MgCdHg<sub>2</sub>Se<sub>4</sub> in R3m, ordered R3m structure with 10% unlike-atom pairs by HSE -> E<sub>form</sub> -0.69 eV/atom
B<sub>2</sub>S<sub>3</sub> in P3<sub>1</sub>21 by MACE-MPA-0+D3(BJ) (machine-learned potential) -> E<sub>form</sub> -0.36 eV/atom [lab value: B2S3 (phase not stated): formation enthalpy = -238 kJ/mol (298 K)]
Sr4SiGeO8 in Cmmm by LAK (remark: doubtful: it includes the strain energy of another functional's geometry) -> E<sub>form</sub> -2.88 eV/atom
Pb2GeTe3 in Immm by r²SCAN -> E<sub>form</sub> -0.31 eV/atom
SnSi<sub>5</sub> in P3m1 by DFT-LDA (remark: doubtful: it includes the strain energy of another functional's geometry) -> E<sub>form</sub> 0.11 eV/atom
MgCu<sub>2</sub>GeSe<sub>4</sub> in I-4 by PET-OMat-S (machine-learned potential) -> E<sub>form</sub> -0.48 eV/atom
Hf<sub>3</sub>Ir<sub>2</sub>PdZnIn<sub>2</sub> in Amm2 by DFT-LDA (remark: doubtful: it includes the strain energy of another functional's geometry) -> E<sub>form</sub> -0.66 eV/atom
HfScAl in P63/mmc by DFT-LDA -> E<sub>form</sub> -0.24 eV/atom
La<sub>2</sub>SbSe in Fd-3m by optB88-vdW (remark: doubtful: it includes the strain energy of another functional's geometry) -> E<sub>form</sub> -1.70 eV/atom
PtTlSe in C2/m by HSE (remark: doubtful: it includes the strain energy of another functional's geometry) -> E<sub>form</sub> -0.44 eV/atom
Ge<sub>3</sub>Si<sub>4</sub>C<sub>3</sub> in R3m by r²SCAN -> E<sub>form</sub> 0.45 eV/atom
ReNb<sub>2</sub>S<sub>3</sub>Se<sub>3</sub> in P3m1 by DFT-LDA (remark: doubtful: it includes the strain energy of another functional's geometry) -> E<sub>form</sub> -0.74 eV/atom
Hf<sub>5</sub>Al<sub>2</sub>C<sub>3</sub> in R-3m by GGA-PBEsol -> E<sub>form</sub> -0.82 eV/atom
BeSrCaFeO<sub>6</sub> in F-43m by GGA-PBEsol -> E<sub>form</sub> -1.41 eV/atom
Y<sub>4</sub>SiGeTe<sub>2</sub> in Imma, ordered Imma structure with 62% unlike-atom pairs by GGA-PBEsol -> E<sub>form</sub> -1.17 eV/atom
SnGeSi2O8 in P3 by GGA-PBEsol -> E<sub>form</sub> -2.17 eV/atom